DFT results

[GW (G0W0@PBE)] trigonal Zn3S2Se (P3m1, trigonal), at 3 GPa: theoretical band gap = 2.6 eV
[PBEsol] ZrSi2N4 (P21/m): theoretical band gap = 1.9 eV
[PET-OMat-S (machine-learned potential)] W2AlN (P63/mmc) (remark: without LO-TO splitting): highest zone-center phonon frequency = 577 cm-1
[SCAN] tetragonal perovskite monostrontium ruthenate (I4/mcm, tetragonal): net magnetic moment = 0.4 μB/atom; vs experiment: SrRuO3 (orthorhombic perovskite, Pnma): saturation moment per atom = 0.28 μB
[PBE] tetragonal Ca3Hf3Al2C2 (P-4m2, tetragonal): density = 5.927 g/cm³, mean distance to the nearest neighbour = 2.494 Å, lattice constant a = 4.657 Å, lattice constant c = 9.477 Å, mean distance from the Ca site to its first shell of neighbours = 2.914 Å
[PBEsol] trigonal Ga5AlN4As2 (P3m1, trigonal): volume = 15 Å³/atom
[PBEsol] monoclinic Hf2ZrTiN4 (P2/m, monoclinic), -0.5% biaxial strain in the (001) plane: density of states within about 0.2 eV of the Fermi level = 0.375 states/eV per atom, energy relative to the unstrained cell = 0.851 meV/atom, mean in-plane stress, positive in tension = -2.395 GPa
[PBE+D3(BJ)] trigonal InAlAsSb (P3m1, trigonal): bulk modulus = 53 GPa
[PBEsol] monoclinic Sn2Ge3Si3 (Cm, monoclinic), +2% uniaxial strain along [100]: longest distance from Ge to its first shell of neighbours = 2.632 Å, mean transverse strain = -0.351 %
[PBE] rhombohedral BaSnO2 (R3m, rhombohedral) (remark: doubtful): volume = 22 Å³/atom
[PBE] trigonal Cd3ZnSe4 (P3m1, trigonal), +3% shear strain between [11-20] and [1-100]: mean electron effective mass = 0.06 m_e
[PBEsol] hexagonal AuZn3 (P-6m2, hexagonal): formation energy = -0.1 eV/atom; vs experiment: AuZn3 (Pm-3n): formation enthalpy = -93.8 kJ/mol (298 K)
[PBE] monoclinic CrMnSi2 (P21, monoclinic), +3% uniaxial strain along [010], other dimensions held: net magnetic moment = 0.6 μB/atom
[LDA] orthorhombic Al8AsPSb6 (Amm2, orthorhombic), +5.4% shear strain between [001] and [100]: theoretical smallest direct gap = 0.670 eV
[PBE] monoclinic ScGaAl6N8 (C2/m, monoclinic): mean electron effective mass = 0.64 m_e
[PBE] monoclinic Nb3Mo2N5 (C2/m, monoclinic): formation energy = -0.6 eV/atom
[PBEsol] orthorhombic Fe3NiO4 (Pmmm, orthorhombic), -2% biaxial strain in the (001) plane: largest spin moment on one atom = 3.654 μB, mean in-plane stress, positive in tension = -2.939 GPa
[PBE] tetragonal RbCuScN2 (P-4m2, tetragonal), +3% uniaxial strain along [100]: volume = 19 Å³/atom
[Tersoff (force field)] bromellite (beryllium monoxide), +2.4% biaxial strain in the (10-10) plane: lowest optical phonon at the zone centre (negative if imaginary) = 395.9 cm⁻¹
[r²SCAN] tetragonal Pt2Cu3Al5 (P4/mmm, tetragonal), -1.5% biaxial strain in the (001) plane: density of states within about 0.2 eV of the Fermi level = 0.246 states/eV per atom, energy relative to the unstrained cell = 2.872 meV/atom, mean in-plane stress, positive in tension = -1.292 GPa
[PBE] PdCoSi (Amm2): net magnetic moment = 0.2 μB/atom
[PBE] monoclinic ZrTiN2 (P2/m, monoclinic): volume = 11 Å³/atom
[PET-MAD-S 1.6 (machine-learned potential)] rock salt scandium(III) nitride (Fm-3m, cubic), +1.2% uniaxial strain along [110]: energy relative to the unstrained cell = 1.870 meV/atom, uniaxial stress, positive in tension = 4.517 GPa
[PBEsol] monoclinic CsBSe3 (P21/c, monoclinic), -2% uniaxial strain along [010]: energy relative to the unstrained cell = 0.722 meV/atom, uniaxial stress, positive in tension = -0.405 GPa
[PET-OMat-S (machine-learned potential)] hexagonal MnMoP2 (P-6m2, hexagonal), at 3 GPa: volume = 13 Å³/atom
[PBEsol] Pb2TiSnO6 (I4mm): formation energy = -1.9 eV/atom
[r²SCAN] Ag4CoO3 (Cc): net magnetic moment = 0.4 μB/atom
[PBE+D3(BJ)] monoclinic SnSiS2Se2 (P2/m, monoclinic): volume = 22 Å³/atom
[PBE+D3(BJ)] tetragonal Cu6InSn (P4/mmm, tetragonal), +0.5% biaxial strain in the (001) plane: density of states within about 0.2 eV of the Fermi level = 0.292 states/eV per atom, mean in-plane stress, positive in tension = 0.866 GPa
[SCAN] monoclinic HfNbN2 (C2, monoclinic): density of states within about 0.4 eV of the Fermi level = 0.315 states/eV per atom
[MACE-MPA-0+D3(BJ) (machine-learned potential)] trigonal Cd2HgZn3S6 (P3m1, trigonal): shear modulus (Hill average) = 18.05 GPa, Young's modulus (Hill average) = 49.49 GPa, elastic constant C11 = 87.19 GPa, elastic constant C12 = 51.82 GPa, elastic constant C13 = 44.32 GPa, elastic constant C33 = 123.9 GPa
[PBE] trigonal GaAl2N3 (P3m1, trigonal): elastic constant C33 = 362.0 GPa, elastic constant C44 = 101.0 GPa, Poisson's ratio (Hill average) = 0.246, Vickers hardness (empirical estimate) = 17.24 GPa, longitudinal speed of sound in a polycrystal = 9.023 km/s, transverse speed of sound in a polycrystal = 5.237 km/s